Computed values

Ca₂NiZn₂ in C2/m, monoclinic; r2SCAN; E_f -0.24 eV atom⁻¹
Sr₂RhPaO₆ in Fm-3m, cubic; r2SCAN; r2SCAN-calculated gap in the absence of spin-orbit effects 2.21 eV
Mn₅Fe(PO₄)₆ in P1, triclinic; r2SCAN+U; average net Bader charge per Mn atom 1.91 e; average net Bader charge per Fe atom 2.07 e; average net Bader charge per P atom 3.90 e; average net Bader charge per O atom -1.46 e
LaCo₂Ga₉ in P6/mmm, hexagonal; r2SCAN; gallium 4s occupation number per atom 1.1; DOS-weighted average of E − EF over occupied Ga 4s states -6.91 eV; gallium 4p occupation number per atom 2.1; DOS-weighted average of E − EF over occupied Ga 4p states -4.38 eV
Hf₂CuGa₂ in C2/m, monoclinic; r2SCAN; real part of the dielectric function at 633 nm -0.74; imaginary dielectric function ε2(633 nm) 16
V₆RhAl in Pm-3, cubic; r2SCAN; K0 204 GPa
Ca₂Pt₂ZnSn₃ in Cm, monoclinic; r2SCAN; elastic constant C46 -1.1 GPa
CsNa₂TlCl₆ in R3, rhombohedral; r2SCAN + SOC; r2SCAN band gap with spin-orbit coupling 2.59 eV